First-principles data

F + Sr system (two neutral atoms in free space), lowest-energy state found, μ > 0 for Sr(δ+) polarity | scalar-relativistic r2SCAN | μ(R = 0.45 Å): 3.03 D | μ(R = 0.5 Å): 3.10 D | μ(R = 0.6 Å): 2.67 D | μ(R = 0.7 Å): 1.34 D | μ(R = 0.8 Å): -2.09 D | μ(R = 0.9 Å): -2.56 D
gaseous BMeBr, name: bromo(methyl)boron | ωB97M-V without VV10//ωB97X-D3(BJ) | magnitude of the dipole moment: 1.39 D
gaseous GaI3, the monomer of Ga2I6, from the crystal with space group P21/c, 2 formula units per primitive cell | rev-vdW-DF2 | net dipole moment: 0.00 D | harmonic frequency of the softest vibrational mode: 57 cm-1
gaseous Mo(CO)4(CNMe), name: tetracarbonyl(methyl isocyanide)molybdenum | ωB97M-V without VV10//ωB97X-D3(BJ) | magnitude of the dipole moment: 7.32 D
P + Ga system (two neutral atoms in free space), lowest-energy state found, μ > 0 for Ga(δ+) polarity | scalar-relativistic r2SCAN | μ(R = 0.5 Å): 0.74 D | μ(R = 0.6 Å): 0.09 D | μ(R = 0.7 Å): 0.03 D | μ(R = 0.8 Å): 0.19 D | μ(R = 0.9 Å): 0.35 D | μ(R = 1 Å): 0.55 D
gaseous LaCp3 | PBE0-D3(BJ) | magnitude of the dipole moment: 0.01 D | orbital energy of the HOMO: -5.94 eV | calculated HOMO-LUMO separation: 4.54 eV | zero-point vibrational correction: 657.5 kJ/mol | standard absolute molar entropy, 298 K: 501 J/(mol K) | harmonic frequency of the mode with the highest IR intensity: 783 cm-1
gaseous SH | PBE0-D3(BJ) | magnitude of the dipole moment: 0.78 D | orbital energy of the HOMO: -7.46 eV | calculated HOMO-LUMO separation: 2.97 eV | zero-point vibrational correction: 16.2 kJ/mol | standard absolute molar entropy, 298 K: 195 J/(mol K)
gaseous Os3(C5HF6N2)(CO)10H (C5HF6N2 has SMILES FC(F)(F)c1cc(C(F)(F)F)[n-]n1), from the crystal with space group P21/c, 4 formula units per primitive cell | rev-vdW-DF2 | net dipole moment: 0.79 D | mean Os–C bond distance: 1.925 Å | mean Os–N bond distance: 2.141 Å | mean Os-Os bond length: 2.908 Å | mean bridged Os-Os distance: 2.924 Å
H + Re system (two neutral atoms in free space), lowest-energy state found, μ > 0 for Re(δ+) polarity | scalar-relativistic r2SCAN | μ(R = 0.7 Å): 0.70 D | μ(R = 0.8 Å): 0.76 D | μ(R = 0.9 Å): 0.78 D | μ(R = 1 Å): 0.80 D | μ(R = 1.1 Å): 0.83 D | μ(R = 1.2 Å): 0.87 D
gaseous Si(nPr)(OMe)2, name: dimethoxo(propyl)silicon | ωB97M-V without VV10//ωB97X-D3(BJ) | magnitude of the dipole moment: 1.03 D
gaseous CF2Br2, name: dibromodifluoromethane | ωB97M-V without VV10//ωB97X-D3(BJ) | magnitude of the dipole moment: 0.65 D | average static electronic dipole polarizability: 8.76 Å^3
He + Xe system (two neutral atoms in free space), lowest-energy state found, μ > 0 for Xe(δ+) polarity | scalar-relativistic r2SCAN | μ(R = 0.35 Å): 0.45 D | μ(R = 0.4 Å): 1.75 D | μ(R = 0.45 Å): 2.38 D | μ(R = 0.5 Å): 3.98 D | μ(R = 0.6 Å): 4.19 D | μ(R = 0.7 Å): 2.96 D
gaseous MoCl2(PMe3), name: dichloro(trimethylphosphine)molybdenum | ωB97M-V without VV10//ωB97X-D3(BJ) | magnitude of the dipole moment: 5.57 D
gaseous GeEt3 | PBE0-D3(BJ) | magnitude of the dipole moment: 0.73 D | orbital energy of the HOMO: -5.15 eV | calculated HOMO-LUMO separation: 3.23 eV | zero-point vibrational correction: 513.3 kJ/mol | standard absolute molar entropy, 298 K: 441 J/(mol K) | harmonic frequency of the mode with the highest IR intensity: 3035 cm-1
an isolated pair of neutral F and Cu atoms, lowest electronic state found, positive if the Cu end is positive | scalar-relativistic r2SCAN | μ(R = 0.45 Å): -0.76 D | μ(R = 0.5 Å): -1.22 D | μ(R = 0.6 Å): -1.98 D | μ(R = 0.7 Å): -2.38 D | μ(R = 0.8 Å): -2.14 D | μ(R = 0.9 Å): -1.35 D
an isolated pair of neutral Al and Os atoms, lowest electronic state found, positive if the Os end is positive | scalar-relativistic r2SCAN | μ(R = 0.6 Å): 2.24 D | μ(R = 0.7 Å): 1.31 D | μ(R = 0.8 Å): 0.63 D | μ(R = 0.9 Å): 0.80 D | μ(R = 1 Å): 1.21 D | μ(R = 1.1 Å): 1.56 D